{"compound": "orthorhombic WMo2Si6", "space_group": "C222, No. 21", "method": "PET-OMat-S+D3(BJ) (machine-learned potential)", "remark": "without LO-TO splitting", "ω_max(Γ) [cm-1]": 437}
{"compound": "tetragonal Fe4Co (001)", "space_group": "I4/mmm, No. 139", "system": "14.1 Å film", "method": "r²SCAN+rVV10", "N(E) within ~0.2 eV of EF [states/eV per atom]": 0.692, "spin polarization around the Fermi energy [%]": -63.67, "largest single-site spin moment (m_max) [Bohr magnetons]": 3.095}